We ran r2SCAN+rVV10 on Cl1 Lu1 S1 in #60 and found that its formation energy per atom is -2.44 eV per atom.
When As1 F1 O5 Th2 in #2 is calculated with r2SCAN+D4, the formation energy per atom is -3.42 eV per atom.
When TlSb2O3I in R3 is calculated with r2SCAN+rVV10, the formation energy per atom is -1.13 eV per atom.
When Cu2 Ge1 Pd1 in #59 is calculated with r²SCAN, the formation energy per atom is -0.15 eV per atom.
We ran GGA-PBEsol on Al4 Ca1 Na1 in #216 and found that its formation energy per atom is -0.12 eV per atom.
When In2 Mo1 S2 in #187 is calculated with r2SCAN+rVV10, the formation energy per atom is -0.58 eV per atom.
When Al1 Ga4 P4 Sb1 in #8 is calculated with HSE, the formation energy per atom is -0.47 eV per atom.
When B2 ScCd in Pm-3m is calculated with r2SCAN+rVV10, the formation energy per atom is -0.33 eV per atom.
When K<sub>2</sub>GeO<sub>3</sub> (potassium metagermanate) in #36 is calculated with r²SCAN, the formation energy per atom is -1.92 eV per atom.
We ran r2SCAN+rVV10 on Li1 Mg2 Sb1 Te1 in #156 and found that its formation energy per atom is -0.77 eV per atom.
We ran r²SCAN on PaBO4 in I41/amd and found that its formation energy per atom is -3.29 eV per atom.
We ran r²SCAN on As4 Ca3 Y5 in #166 and found that its formation energy per atom is -1.17 eV per atom.
We ran r²SCAN on Ba(IO3)2 in Cm and found that its formation energy per atom is -1.14 eV per atom. Measurements on Ba(IO3)2 (monoclinic, C2/c) find a formation enthalpy of -1048 kJ/mol.
When FeNiSi4 in P4/mmm is calculated with r²SCAN, the formation energy per atom is -0.29 eV per atom.
We ran r²SCAN on Bi2CdTa2O9 in I4/mmm and found that its formation energy per atom is -2.18 eV per atom.
We ran r2SCAN+rVV10 on S1 Se1 Ta1 in #156 and found that its formation energy per atom is -1.04 eV per atom.